Simulation summary

CH3O adsorbates on θ-CuAl2(101) with Al/Cu termination, lateral cell area: 1.41 nm²
functional: rev-vdW-DF2
remark: not checked against measurements; the surface itself rearranges
integral formation energy per adsorbate at 4.3 nm⁻² coverage, vs. CH4(g), H2O(g) and H2(g): -0.24 eV
integral formation energy per adsorbate at 5.7 nm⁻² coverage, vs. CH4(g), H2O(g) and H2(g): -0.17 eV
integral formation energy per adsorbate at 8.5 nm⁻² coverage, vs. CH4(g), H2O(g) and H2(g): -0.05 eV

atomic chlorine on η2-CuAl(001) with Al/Cu termination, b < c < a axis convention, lateral cell area: 1.23 nm²
functional: rev-vdW-DF2
remark: not checked against measurements; the surface itself rearranges; may be far too high, as forms that rebuild the surface were set aside
average formation energy per adsorbate with respect to Cl2 gas, 10.6 adsorbates/nm²: -2.06 eV

an adlayer of Al(CH3) on Al-terminated Ni2Al3(10-11), 1.21 nm² cell
functional: RPBE//rev-vdW-DF2
remark: not checked against measurements; at best metastable in rev-vdW-DF2; a forced packing, past saturation
integral formation energy per adsorbate at 11.6 nm⁻², Al(s)/CH4(g)/H2(g) references: 1.24 eV

B adatom layer on the (100) face of rhodium, lateral cell area: 1.16 nm²
functional: optB88-vdW//rev-vdW-DF2
remark: the surface itself rearranges; may be far too high, as forms that rebuild the surface were set aside
average formation energy per adsorbate at a coverage of 23.2 nm⁻², relative to gas-phase BH3 and H2: -1.35 eV

P overlayer of adatoms on Al-terminated NiAl(100), lateral cell area: 1.0 nm²
functional: r2SCAN+rVV10//rev-vdW-DF2
remark: not checked against measurements; at best metastable in rev-vdW-DF2
average formation energy per adsorbate at a coverage of 16.1 nm⁻², relative to gas-phase PH3 and H2: -0.44 eV